Calculated properties

r²SCAN gives Al substituting for Ge (Al_Ge) in Mn2CoGe (F-43m, no. 216) (1 out of 8) (remark: doubtful: the run may have ended in a false, metastable or unconverged electronic or spin state) a density of electronic states g(E) within roughly 0.4 eV on either side of the Fermi level of 0.509 states/eV per atom and a spin polarization near the Fermi level of -28.17 %. r²SCAN gives FeSi2 (P4/mmm) a density of electronic states g(E) within roughly 0.4 eV on either side of the Fermi level of 0.384 states/eV per atom. GGA-PBEsol predicts that Ga substituting for Al (Ga_Al) in Ba2Pd6AlAs (R-3m, no. 166) (1 out of 4) has a density of electronic states g(E) within roughly 0.4 eV on either side of the Fermi level of 0.378 states/eV per atom. optPBE-vdW predicts that Cl substituting for Te (Cl_Te) in La6IrTe2 (P31m, no. 157) (1 out of 6) has a density of electronic states g(E) within roughly 0.4 eV on either side of the Fermi level of 1.084 states/eV per atom. r²SCAN gives a neutral vacant Mg site (Vac_Mg) (site 2 of 3) in Mg5Pd (P4/mmm, no. 123) (24-atom host supercell) a density of electronic states g(E) within roughly 0.4 eV on either side of the Fermi level of 0.351 states/eV per atom. r²SCAN predicts that TiW2NbSe8 (P-6m2, no. 187) has a density of electronic states g(E) within roughly 0.4 eV on either side of the Fermi level of 0.324 states/eV per atom. HSE12 predicts that La2Rh4InSn3 (P-4m2, no. 115) has a density of electronic states g(E) within roughly 0.4 eV on either side of the Fermi level of 0.499 states/eV per atom. GGA-PBEsol gives a neutral Ni-on-Si antisite (Ni_Si) in Ca3Ni4Si4 (I-43m, no. 217) (33-atom host supercell) (remark: doubtful: the average over energy may be far from the value at the Fermi level itself, and can even change the other way) a density of electronic states g(E) within roughly 0.4 eV on either side of the Fermi level of 0.598 states/eV per atom. HSE06+D3(BJ) gives VMo2TaS8 (Pmm2) (remark: doubtful: the cells may be in different spin or electronic states, so their differences needn't come from the stated change) a density of electronic states g(E) within roughly 0.4 eV on either side of the Fermi level of 0.313 states/eV per atom. optB88-vdW gives Ag substituting for Au (next to 12 Au) in RhAu7 (Fm-3m) (1 in 28) a density of electronic states g(E) within roughly 0.4 eV on either side of the Fermi level of 0.600 states/eV per atom. WC predicts that Pt11In5 (P2/m, no. 10) has a density of electronic states g(E) within roughly 0.4 eV on either side of the Fermi level of 0.443 states/eV per atom. HISS predicts that P substituting for Te (P_Te) (site 2 of 7) in Ti2Mo2SeTe7 (P3m1, no. 156) (1 out of 21) has a density of electronic states g(E) within roughly 0.4 eV on either side of the Fermi level of 0.154 states/eV per atom.